DFT results

| formula | case | functional | remark | result |
|---|---|---|---|---|
| bare Ru(0001) surface | reaction [C4H9S]* + RuCp2 → C5H5* + [C4H9S]Ru(C5H5) (RuCp2 = bis(cyclopentadienyl)ruthenium) at a full inhibitor layer of butanethiol (bound by BuSH → C4H9S* + ½ H2; 5.7 per nm²), 1.57 nm² periodic slab, gas held at 10 Pa | transition-state theory on rev-vdW-DF2//r²SCAN+rVV10 | not checked against measurements; a higher saddle may lie on the way; an inhibitor lifts off the surface, over an unknown barrier; from a constrained structure, not a true saddle; includes a rearrangement of the surface; the top may be a constrained point on the way into the layer; with estimated vibrations | E_a(from adsorbed state, 250 °C) in the Arrhenius rate law 4.29 eV; log10 of the first-order rate constant for reaction of the adsorbed species, in s⁻¹, at 250 °C -29.3; decadic logarithm of the reaction probability per incident molecule at 250 °C -41.6 |
| amorphous SiO2 with 4.1 OH per 100 Å² of surface | reaction O-H* + Ru(EtCp)2 → O-Ru(EtCp)* + EtCpH (Ru(EtCp)2 = bis(ethylcyclopentadienyl)ruthenium) at a full inhibitor layer of 2,2,6,6-tetramethyl-3,5-heptanedione (enol) (bound by Hthd + OH* → C11H19O2* + H2O; 1.4 per nm²), 1.45 nm² periodic slab, gas held at 10 Pa | transition-state theory on rev-vdW-DF2//r²SCAN+rVV10 | not checked against measurements; one patch of a glass that a learned potential made; the reference layer relaxed to a lower form; the slab has a lower form; with estimated vibrations | E_a(from adsorbed state, 250 °C) in the Arrhenius rate law 3.16 eV; log10 of the first-order rate constant for reaction of the adsorbed species, in s⁻¹, at 250 °C -19.4; log10 of the reverse rate constant in s⁻¹ at 250 °C 6.7; Arrhenius activation energy for desorption of the gaseous product at 250 °C 1.17 eV; log10(k_des/s⁻¹) of the gaseous product at 250 °C 6.5; decadic logarithm of the reaction probability per incident molecule at 250 °C -31.8 |
| amorphous HfO2 with 6.7 OH per nm² | reaction O-H* + Hf(NMe2)4 → O-Hf(NMe2)3* + HNMe2 (Hf(NMe2)4 = tetrakis(dimethylamido)hafnium) at a full inhibitor layer of CF3COOH (bound by CF3COOH + OH* → C2O2F3* + H2O; 4.2 per nm²), less one molecule per cell,, 1.19 nm² cell, gas at 10 Pa | transition-state theory on optB88-vdW//r²SCAN+rVV10 | not checked against measurements; from a constrained structure, not a true saddle; one patch of a glass that a learned potential made; with estimated vibrations | E_a(from adsorbed state, 250 °C) in the Arrhenius rate law 0.56 eV; log10 of the first-order rate constant for reaction of the adsorbed species, in s⁻¹, at 250 °C 4.5; log10 of the reverse rate constant in s⁻¹ at 250 °C 9.1; decadic logarithm of the reaction probability per incident molecule at 250 °C -4.2 |
| bare W(110) | reaction Mo(CO)6 → Mo(CO)5* + CO* at a full inhibitor layer of 2,2,6,6-tetramethyl-3,5-heptanedione (enol) (bound by Hthd → C11H19O2* + ½ H2; 1.3 per nm²), 1.48 nm² cell, gas at 10 Pa | transition-state theory on r²SCAN+rVV10 | not checked against measurements; from a constrained structure, not a true saddle; its electronic state is in doubt; the rate leaves out the wait in a deeper state, so may be far too fast; the top may be a constrained point on the way into the layer; with estimated vibrations | E_a(from adsorbed state, 250 °C) in the Arrhenius rate law 0.99 eV; log10 of the prefactor of the reaction from the adsorbed state in s⁻¹ at 250 °C 10.4; log10 of the first-order rate constant for reaction of the adsorbed species, in s⁻¹, at 250 °C 0.9 |
| a-Si3N4 with 4.3 NH2/nm² and 4.3 NH/nm² | reaction [C5H7O2]* + RuO4 → [C5H7O2]O2RuO2* at a full inhibitor layer of acetylacetone (enol) (bound by Hacac + NH2* → C5H7O2* + NH3; 3.4 per nm²), 1.16 nm² periodic slab, gas held at 10 Pa | transition-state theory on HSE06-D3(BJ)//r²SCAN+rVV10 | not checked against measurements; its edge-sharing tetrahedra may be unusually reactive; one patch of a glass that a learned potential made; the slab has a lower form; with estimated vibrations | E_a(from adsorbed state, 250 °C) in the Arrhenius rate law 0.13 eV; log10 of the first-order rate constant for reaction of the adsorbed species, in s⁻¹, at 250 °C 10.6; log10 of the reverse rate constant in s⁻¹ at 250 °C -8.9; log10(r_fwd / s⁻¹) per site at 250 °C, reverse reaction neglected 2.2 |
| amorphous TiO2 with 4.1 OH per 100 Å² of surface | reaction O-H* + MoO2Cl2 → O-MoO2Cl* + HCl at a full inhibitor layer of bis(dimethylamino)dimethylsilane (bound by SiMe2(NMe2)2 + H* → SiC4H12N* + C2H7N; 2.0 per nm²), less one molecule per cell,, 1.46 nm² periodic slab, gas held at 10 Pa | transition-state theory on rev-vdW-DF2//r²SCAN+rVV10 | not checked against measurements; one patch of a glass that a learned potential made; with estimated vibrations | E_a(from adsorbed state, 400 °C) in the Arrhenius rate law 0.78 eV; log10 of the first-order rate constant for reaction of the adsorbed species, in s⁻¹, at 400 °C 7.4; log10 of the reverse rate constant in s⁻¹ at 400 °C 9.0; Arrhenius activation energy for desorption of the gaseous product at 400 °C 0.26 eV; log10(k_des/s⁻¹) of the gaseous product at 400 °C 13.1; decadic logarithm of the reaction probability per incident molecule at 400 °C -3.8 |
| bare Cu(111) surface | reaction [C6H5N]H* + RuO4 → [C6H5N]ORuO2(OH)* at a full inhibitor layer of aniline (bound by aniline → C6H6N* + ½ H2; 5.4 per nm²), 1.48 nm² periodic slab, gas held at 10 Pa | transition-state theory on rev-vdW-DF2//r²SCAN+rVV10 | not checked against measurements; with estimated vibrations | E_a(from adsorbed state, 250 °C) in the Arrhenius rate law 0.61 eV; log10 of the first-order rate constant for reaction of the adsorbed species, in s⁻¹, at 250 °C 5.7; log10 of the reverse rate constant in s⁻¹ at 250 °C -0.1; decadic logarithm of the reaction probability per incident molecule at 250 °C -5.8 |
| hydroxylated monoclinic ZrO2(-111) facet bearing 4.5 bridging OH groups per square nanometer | reaction O-H* + Ru(EtCp)2 → O-Ru(EtCp)* + EtCpH (Ru(EtCp)2 = bis(ethylcyclopentadienyl)ruthenium) at a full inhibitor layer of bis(dimethylamino)dimethylsilane (bound by SiMe2(NMe2)2 + H* → SiC4H12N* + C2H7N; 2.3 per nm²), less one molecule per cell,, 1.33 nm² periodic slab, gas held at 10 Pa | transition-state theory on HSE06-D3(BJ)//r²SCAN+rVV10 | not checked against measurements; with estimated vibrations | E_a(from adsorbed state, 250 °C) in the Arrhenius rate law 2.84 eV; log10 of the first-order rate constant for reaction of the adsorbed species, in s⁻¹, at 250 °C -14.9; log10 of the reverse rate constant in s⁻¹ at 250 °C 5.8; decadic logarithm of the reaction probability per incident molecule at 250 °C -21.2 |
| amorphous Al2O3 with 7.2 OH per 100 Å² of surface | reaction O-H* + AlMe3 → O-AlMe2* + CH4 (AlMe3 = trimethylaluminium), 1.11 nm² periodic slab, gas held at 10 Pa | transition-state theory on ωB97M-V//r²SCAN+rVV10 | r2SCAN+rVV10 missed its lab check on sticking probabilities; a lower path may exist; includes a surface proton's move; one patch of a glass that a learned potential made; the slab has a lower form | E_a(from adsorbed state, 250 °C) in the Arrhenius rate law 0.44 eV; log10 of the first-order rate constant for reaction of the adsorbed species, in s⁻¹, at 250 °C 8.5 |
| bare TiN(100) slab | reaction [C6H5N]H* + TiCl4 → [C6H5N]TiCl3* + HCl at a full inhibitor layer of aniline (bound by aniline → C6H6N* + ½ H2; 4.5 per nm²), less one molecule per cell,, 1.78 nm² periodic slab, gas held at 10 Pa | transition-state theory on r²SCAN+rVV10 | not checked against measurements; a lower path may exist; from a constrained structure, not a true saddle; the top may be a constrained point on the way into the layer; with estimated vibrations | E_a(from adsorbed state, 250 °C) in the Arrhenius rate law 2.64 eV; log10 of the prefactor of the reaction from the adsorbed state in s⁻¹ at 250 °C 13.5; log10 of the first-order rate constant for reaction of the adsorbed species, in s⁻¹, at 250 °C -11.9; decadic logarithm of the reaction probability per incident molecule at 250 °C -4.3 |
| bare Mo(110) surface | reaction [C6H5N]H* + MoO2Br2 → [C6H5N]MoO2Br* + HBr at a full inhibitor layer of aniline (bound by aniline → C6H6N* + ½ H2; 2.6 per nm²), 1.54 nm² periodic slab, gas held at 10 Pa | transition-state theory on r²SCAN+rVV10 | not checked against measurements; with estimated vibrations | E_a(from adsorbed state, 400 °C) in the Arrhenius rate law 1.90 eV; log10 of the prefactor of the reaction from the adsorbed state in s⁻¹ at 400 °C 13.2; log10 of the first-order rate constant for reaction of the adsorbed species, in s⁻¹, at 400 °C -1.0; log10 of the reverse rate constant in s⁻¹ at 400 °C 6.3; decadic logarithm of the reaction probability per incident molecule at 400 °C -9.6 |
| AlN(0001) with three NH2 and one NH3 per four surface Al atoms | reaction N-H* + MoCl5 → N-MoCl4* + HCl, 1.00 nm² periodic slab, gas held at 10 Pa | transition-state theory on HSE06-D3(BJ)//r²SCAN+rVV10 | r2SCAN+rVV10 missed its lab check on sticking probabilities; a lower path may exist; a proton moves first, over the path's highest saddle; includes a surface proton's move; other bonds change too; the polar slab has an unscreened field | E_a(from adsorbed state, 250 °C) in the Arrhenius rate law 0.73 eV; log10 of the first-order rate constant for reaction of the adsorbed species, in s⁻¹, at 250 °C 6.6 |
| amorphous Ta2O5 with 4.7 OH per nm² | reaction O-H* + HfCl4 → O-HfCl3* + HCl at a full inhibitor layer of butanethiol (bound by BuSH + OH* → C4H9S* + H2O; 3.1 per nm²), 1.27 nm² cell, gas at 10 Pa | transition-state theory on ωB97M-V//r²SCAN+rVV10 | not checked against measurements; an unconfirmed saddle; one patch of a glass that a learned potential made; the slab has a lower form; with estimated vibrations | E_a(from adsorbed state, 250 °C) in the Arrhenius rate law 1.01 eV; log10 of the first-order rate constant for reaction of the adsorbed species, in s⁻¹, at 250 °C 3.4; decadic logarithm of the reaction probability per incident molecule at 250 °C 0.0 |
| Si(100)-(2×1), with one H on each dimer atom | reaction Si-H* + Hacac → Si-acac* + H2 (Hacac = acetylacetone (enol)), 1.18 nm² cell, gas at 10 Pa | transition-state theory on HSE06-D3(BJ)//r²SCAN+rVV10 | r2SCAN+rVV10 missed its lab check on sticking probabilities; a higher saddle may lie on the way | E_a(from adsorbed state, 250 °C) in the Arrhenius rate law 1.28 eV; log10 of the first-order rate constant for reaction of the adsorbed species, in s⁻¹, at 250 °C 0.0; log10 of the reverse rate constant in s⁻¹ at 250 °C -2.3; decadic logarithm of the reaction probability per incident molecule at 250 °C -13.9 |